With RPA@r2SCAN, we obtain for BaPbW$_{2}$O$_{6}$ (No. 225) (remark: doubtful: the cell and its end members may not have kept one structure) an excess enthalpy over a mechanical mixture of Pm$\bar{3}$m BaWO$_{3}$ and Pm$\bar{3}$m PbWO$_{3}$ of 0.525 meV atom⁻¹.